Calculated properties

| Formula | Symmetry | System | Functional | Density of states N(E) averaged over approximately EF ± 0.2 eV [states/eV per atom] | Spin polarization around the Fermi energy [%] | Largest on-site spin moment [μB] | observed |
|---|---|---|---|---|---|---|---|
| B20 MnSi | P213 | +1.6% uniaxial strain along [111] | DFT (PBE) | 0.647 | -39.44 | 0.960 | unstrained MnSi (B20, P213): ordered moment 0.4 μB (for Mn, approximate, low-temperature helical phase) |